At the r2SCAN level, W substituting for Ni at the Σ3 (112)[1-10] symmetric tilt grain boundary in CsCl-type NiAl (substituting for Ni 1.3 Å from the boundary plane, one solute atom per 0.80 nm²) (remark: not checked against measurements) shows an E_seg vs. substitutional solute in bulk NiAl (E_seg < 0: segregation favored) of -0.19 eV.